Calculated properties

Formula, Space group, Method, Shear elastic modulus [GPa], E-modulus [GPa]
CaCu₉Si₂, No. 141, r2SCAN, 47, 125
MgPdF₆, No. 148, r2SCAN+rVV10, 35, 84
Th₅Rh₂, No. 15, r2SCAN, 25, 68
Ti₂NbSi, No. 86, r2SCAN, 86, 219
SrCoAsH, No. 129, r2SCAN, 43, 105
Ba₂O(SeO₄), No. 14, r2SCAN+rVV10, 23, 60
Tb₂RuAl₄Si₂, No. 139, r2SCAN, 65, 160
Ti₂Co₃Pt₃, No. 47, r2SCAN, 119, 300